DFT results

With r²SCAN+rVV10, we obtain for CdSnAsP (I212121) (at 600 K) a phonon thermal conductivity (κph) of 4.4 W/m-K, a κL (isotopically pure) of 4.5 W/m-K, a lattice thermal conductivity κL for 100 nm grains of 2.1 W/m-K, a lattice thermal diffusivity αL of 2.9 mm²/s, an isochoric volumetric heat capacity of 1.53 MJ/(m³ K) and an anharmonic phonon line width in % of frequency (heat-capacity-weighted average) of 2.5.
Calculations on Gd11O24Y5 (C2) (evaluated at temperature T = 300 K) with r2SCAN yield a lattice thermal conductivity κL in the a direction of 9.1 W/m-K, a lattice thermal conductivity along the b axis of 9.6 W/m-K and a LTC along the c-axis of 9.7 W/m-K.